According to GGA-PBE, Mg₃Pb (space group P6₃/mmc) (on the lattice of Mg3Ge) has an electronic density of states near the Fermi level (within about 0.2 eV) of 0.335 states/eV per atom.
According to GGA-PBE, CoCu (space group Pmm2) (-1.5% biaxial strain in the (001) plane) has an electronic density of states near the Fermi level (within about 0.2 eV) of 1.040 states/eV per atom, a spin polarization near EF of -69.42 % and a maximum atom-resolved spin moment of 1.538 Bohr magnetons.
At the revTPSS level, ScTaMo2 (space group P2/m) shows an electronic density of states near the Fermi level (within about 0.2 eV) of 0.945 states/eV per atom and a mean Fermi velocity ⟨vF⟩ of 4.168 10⁵ m/s.
At the GGA-PBEsol level, Hf2TiVN4 (space group P2/m) shows an electronic density of states near the Fermi level (within about 0.2 eV) of 0.420 states/eV per atom, a spin polarization near EF of -5.97 % and a maximum atom-resolved spin moment of 0.718 Bohr magnetons.
According to DFT-LDA, NiFe (space group Pmmn) (+2% biaxial strain in the (001) plane) has an electronic density of states near the Fermi level (within about 0.2 eV) of 0.958 states/eV per atom, a mean Fermi velocity ⟨vF⟩ of 2.711 10⁵ m/s, a spin polarization near EF of -56.15 % and a maximum atom-resolved spin moment of 2.530 Bohr magnetons. In experiments on unstrained Fe0.5Ni0.5 (alloy, Fm-3m), the ordered moment is 2.6 μB (for Fe, neutron diffraction and magnetometry).
According to r²SCAN, GeSi₃C₆ (space group R3m) (at 2 GPa) (remark: doubtful) has an electronic density of states near the Fermi level (within about 0.2 eV) of 0.162 states/eV per atom.
At the DFT-LDA level, Ag₂CuSn (space group P3m1) shows an electronic density of states near the Fermi level (within about 0.2 eV) of 0.354 states/eV per atom.
At the GGA-PBEsol level, ErNbMo₂ (space group P2/m) (on the lattice of ZrNbMo2) shows an electronic density of states near the Fermi level (within about 0.2 eV) of 1.772 states/eV per atom, a spin polarization near EF of -46.67 % and a maximum atom-resolved spin moment of 2.593 Bohr magnetons.
At the DFT-LDA level, CrSe2 (space group P-3m1) shows an electronic density of states near the Fermi level (within about 0.2 eV) of 0.657 states/eV per atom, a mean Fermi velocity ⟨vF⟩ of 3.292 10⁵ m/s, a spin polarization near EF of 72.05 % and a maximum atom-resolved spin moment of 2.418 Bohr magnetons.
According to r²SCAN, MnCu (space group R3̄m) (remark: doubtful) has an electronic density of states near the Fermi level (within about 0.2 eV) of 1.018 states/eV per atom and a mean Fermi velocity ⟨vF⟩ of 3.604 10⁵ m/s.
At the DFT-LDA level, VReSe4 (space group P-6m2) (at 6 GPa) shows an electronic density of states near the Fermi level (within about 0.2 eV) of 0.783 states/eV per atom and a maximum atom-resolved spin moment of 0.000 Bohr magnetons.
At the GGA-PBEsol level, GdRu3Si2 (space group P6/mmm) shows an electronic density of states near the Fermi level (within about 0.2 eV) of 0.876 states/eV per atom, a spin polarization near EF of 9.74 % and a maximum atom-resolved spin moment of 6.811 Bohr magnetons.